Calculated properties

one S atom on free-standing graphene with a C6-ring vacancy, where it lands by r2SCAN+rVV10 → size of the largest atomic moment that opposes the main one (in its PAW sphere) 0.57 μB, size of the largest atomic moment (in its PAW sphere) 0.57 μB
Mo diffusion along the coincidence interface of Cu(111) with β-Si3N4(0001), matched at 9:1 surface cells, rotated by 0°, Si3N4 strained by -0.3% and -0.3% by RPBE (remark: the same calculation in r2SCAN missed its lab check; an idealized interface) → segregation energy from its most stable site in bulk Cu (negative if bound) -0.63 eV
Si–O scission (cluster: Si(CH₃)(OH)₂-OSiH₃, model for: low-k OSG, etchant: aq. HF₂⁻), 2 further explicit waters, etchant at 1 mol/L, associative path by DLPNO-CCSD(T)/CBS//B3LYP-D4 plus ωB97M-V/SMD solvation (remark: this method missed its lab check; the change with temperature is unreliable) → log10 of the Eyring rate per bond in s⁻¹ (80 °C, 1 mol/L of etchant) 2.6
CH₃F adsorbed on Al-terminated D023-ZrAl₃(110) by RPBE//rev-vdW-DF2 (remark: the same calculation in rev-vdW-DF2 missed its lab check) → adsorption energy (negative if bound) 0.04 eV, formation energy (against CH4(g), HF(g) and H2(g)) 1.25 eV
silicon carbodiimide nitride (Si₂CN₄) (space group Aea2), Se dopant on a N site (Se_N), on the 8b site with 1 C neighbours at a mean 1.21 Å by DD-RSH-CAM (remark: this method missed its lab check) → highest stable charge 1 e, lowest stable charge -1 e
amorphous In2O3, O atom (bonded to 4 In; 2.87 Å from the defect) at interstitial H (charge -1; as H on metal; nearest metals In at 2.1 Å, In at 2.2 Å, In at 2.4 Å, In at 2.5 Å and In at 3.2 Å) by r2SCAN (remark: not checked against measurements; a learned potential made the glass; usually not the lowest form at this charge; includes a lasting rearrangement of the glass; without the cell's charged background, about 0.2 eV higher per unit of positive charge; with the core hole its sign may differ) → initial-state O 1s binding-energy shift (relative to its element's mean in the defect-free film) -0.06 eV, initial-state O 1s binding-energy shift (relative to the same atom without the defect) 0.11 eV
the aqueous equilibrium [Mn(C3H2O4)(H2O)4] + C3H2O4²⁻ ⇌ [Mn(C3H2O4)2(H2O)2]²⁻ + 2 H2O, ligand, in any protonation state: malonate by ωB97M-V/C-PCM//B3LYP-D4 with no outer waters (remark: the same calculation in ωB97M-V/SMD missed its lab check) → log10 of the binding constant at 25 °C 13.4
amorphous In-Zn mixed oxide with a molar In-to-Zn ratio of 5:1, O atom (of a hydroxyl; neighbours In at 2.24 Å (which has 6 O), In at 2.30 Å (6 O), In at 2.32 Å (5 O); H at 0.973 Å; 0.97 Å from the defect) at interstitial H (charge -1; as a hydroxyl; nearest metals In at 2.6 Å, In at 3.0 Å, In at 3.0 Å, In at 3.3 Å and In at 3.3 Å) by HSE06 on r2SCAN geometries (remark: such values missed their lab check; a learned potential made the glass; the structure isn't a minimum in HSE06; it may ionize in a larger cell; metals trap two of the electrons, and in HSE06 such forms are almost never as stable as charge +1; includes a lasting rearrangement of the glass) → quadrupole coupling C_Q of ¹⁷O -6.81 MHz, field-gradient asymmetry η 0.23
α-quartz SiO2 (space group P3221), Al on Si's site next to interstitial Li, charge +1, spin 1/2, about C1 symmetry, nucleus: Si with 4 O at 1.60 to 1.64 Å, 3.85 Å from the atom with the most spin by r2SCAN on HSE06 geometries (remark: HSE06, which gave the structure, may spread the hole too far) → net spin on the atom (in its Voronoi cell) -0.002 electrons
hexagonal gallium(III) nitride, Sc-vacancy pair (Sc_Ga–V_Ga), charge 0, spin 3/2, about Cs symmetry, nucleus: Ga with 4 N at 1.92 to 1.94 Å, 3.9 Å from the atom with the most spin, mean of 2 alike by r2SCAN on HSE06 geometries (remark: the isotropic part lacks core polarization; in a test radical the isotropic part was over 25% off the all-electron value) → isotropic ⁶⁹Ga hyperfine coupling a -33.1 MHz, axial ⁶⁹Ga hyperfine coupling b (A∥ = a + 2b) -0.25 MHz
gaseous Zn(CF3), name: (trifluoromethyl)zinc by binary-encounter-Bethe (BEB) theory on G0W0 levels//ωB97X-D3(BJ) (remark: this method missed its lab check) → peak total electron-impact ionization cross section 8.47 Å²
amorphous Hf2Si2O5N2, one He atom, at one cell's lowest site, centred 2.6 Å from the nearest atom of the undisturbed glass, closest contact He to O 2.64 Å by r2SCAN on r2SCAN+rVV10 geometries (remark: not checked against measurements; a learned potential made the glass) → solution energy (from the free gas, negative if bound) 0.07 eV
InGaZnO₄ in the amorphous state, reaction In-O + HCl → In-Cl + H-O of one molecule with one In-O bond, at one 2.09 Å bond picked for a low transition state and for a low product, with the attacked In bonded to 5 O, and the leaving O to 1 Zn and 2 In at angles of 93° and 132° to the bond by r2SCAN on r2SCAN+rVV10 geometries (remark: the same calculation in r2SCAN+rVV10 missed its lab check on reaction energies; a learned potential made the glass; other bonds change too; the search is unsure in glasses with a metal; the molecule falls apart with no barrier; includes a lasting rearrangement of the glass) → reaction energy (from the free gas and the empty glass, negative if favourable) -0.24 eV
amorphous oxide with a metal composition of In:Ga:Zn = 2:3:1, O atom (neighbours Ga at 1.84 Å (which has 4 O), Ga at 1.97 Å (4 O), In at 2.20 Å (5 O), In at 2.29 Å (6 O)), defect-free, quenched sample 6, 1 eV broadening, energy scale calibrated to ZnO's measured peak by r2SCAN with half a core hole (remark: such values missed their lab check; a learned potential made the glass) → onset of the O K-edge absorption (where the cross-section reaches 0.25 Mb) 532.74 eV, centroid of the O K-edge absorption (over 528 to 548 eV) 538.85 eV, peak energy of the O K-edge absorption (1st of 3 peaks) 534.5 eV, peak energy of the O K-edge absorption (2nd of 3 peaks) 537.4 eV, peak energy of the O K-edge absorption (3rd of 3 peaks) 542.6 eV
clean β-Si₃N₄ (0001) surface after reconstruction, one impact of a neutral 25 eV C atom, incident along the normal, on a line that passes 1.78 Å from N 0.8 Å below the top and 0.46 Å from Si 1.9 Å below the top, slab at 0 K, at the moment of the greatest force on the projectile by PBEsol on r2SCAN geometries (remark: not checked against measurements; one trajectory, not a mean) → potential energy (relative to the slab at rest and the projectile far away) 15.15 eV
polar orthorhombic Pca21 phase of ZrO₂ in which aluminum replaces 6.25% of the cations, filling consecutive cation planes normal to c one at a time, and 1.56% of the oxygen atoms are removed for charge balance, stress-free, Zr30Al2O63 cell, single domain, axis 1 the long one and 3 along the polarization as counted from fluorite by LDA (remark: not checked against measurements) → piezoelectric constant e33 -1.56 C/m², piezoelectric constant e31 -1.19 C/m², piezoelectric constant e32 -1.58 C/m², piezoelectric constant e15 -0.14 C/m², piezoelectric constant e24 0.81 C/m²